Calculated properties

Si substituting for O (next to 1 Ti) in BaTiO3 (Pm) (1 in 18) was studied in DFT-PBEsol, where its substitution energy equals 9.57 eV.
Zr substituting for Ni in Ni3In (Pm-3m) (1 in 24) was studied in BEEF-vdW (remark: doubtful: it includes the strain energy of another functional's geometry), where its substitution energy equals -0.71 eV.
Nb-site Hf (Hf_Nb) in PdNb2Si2 (P4/mbm) (1 out of 12) was studied in r2SCAN+SOC (remark: doubtful: it includes the strain energy of another functional's geometry), where its substitution energy equals -0.56 eV.
Within DFT-HSE06, Li-site Cu (Cu_Li) in Sn4IrLi (Fmmm) (1 out of 4) (remark: doubtful: it includes the strain energy of another functional's geometry) is found to have a substitution energy of 1.06 eV.
Al-site Ga (Ga_Al) in Al2Pd4TiHf (P-6m2) (1 out of 8) was studied in PET-OMat-S (machine-learned potential), where its substitution energy equals 0.34 eV.
Within MACE-MPA-0 (machine-learned potential), O-site Cl (Cl_O) (site 1 of 2) in SrBa2O3 (Fddd) (1 out of 12) is found to have a substitution energy of 1.25 eV.
Within r2SCAN+SOC, Zn-site Li (Li_Zn) (site 1 of 4) in Zn6SeTe5 (Pmm2) (1 out of 12) (remark: doubtful: it includes the strain energy of another functional's geometry) is found to have a substitution energy of -0.21 eV.
Au substituting for Pt in PtZn7 (Fm-3m) (1 in 4) was studied in optB88-vdW (remark: doubtful: it includes the strain energy of another functional's geometry), where its substitution energy equals 1.03 eV.
Vanadium-site Ta (Ta_V) in Rh3V (Pm-3m) (1 out of 8) was studied in DFT-PBEsol, where its substitution energy equals -0.77 eV.
Within PET-OMat-S (machine-learned potential), Pb substituting for Pt in Pt3Bi2Se2 (I213) (1 in 12) is found to have a substitution energy of 1.25 eV.
Te-site As (As_Te) (site 2 of 2) in W2S2SeTe (P3m1) (1 out of 6) was studied in DFT-PBEsol (remark: doubtful: it includes the strain energy of another functional's geometry), where its substitution energy equals -0.02 eV.
As substituting for O (2-fold site) in MgV2O6 (C2/m) (1 in 36) was studied in DFT-r2SCAN (remark: doubtful: it includes the strain energy of another functional's geometry), where its substitution energy equals 5.81 eV.
Zr-site Nb (Nb_Zr) in Al3PdZr2 (R-3m) (1 out of 8) was studied in DFT (LDA), where its substitution energy equals 0.52 eV.
Within DFT-r2SCAN, Sr-site Y (Y_Sr) (site 1 of 2) in CaSr4Ba7 (P-3m1) (1 out of 16) (remark: doubtful: the cells may be in different spin or electronic states, so their differences needn't come from the stated change) is found to have a substitution energy of -0.28 eV.
Within DFT-PBEsol, Rh-site Co (Co_Rh) in RhIr3Y2 (R-3m) (1 out of 4) is found to have a substitution energy of 0.57 eV.
Within r2SCAN+rVV10, Co-site Au (Au_Co) in CoFe3Nb2 (R-3m) (1 out of 4) is found to have a substitution energy of 0.85 eV.